Task: estimate the r2SCAN ΔSCF result for substitutional Zr on the Mg site in rock-salt MgO (charge +2, atom: Mg with 6 O at 2.04 to 2.17 Å, 3.1 Å from the defect) (remark: such values missed their lab check, which had only other elements; the frozen core may make Mg's shifts 10 to 20% too large).
Answer: Mg 2p core-level shift relative to the perfect crystal 0.90 eV, initial-state contribution to the Mg 2p core-level shift relative to the perfect crystal 0.93 eV and final-state relaxation contribution to the Mg 2p BE shift from the perfect-lattice value -0.03 eV